{"formula": "RbCoSe2", "sg": "No. 15", "xc": "DFT-PBEsol", "mean distance from the Co site to its 4 nearest neighbours [Å]": 2.265}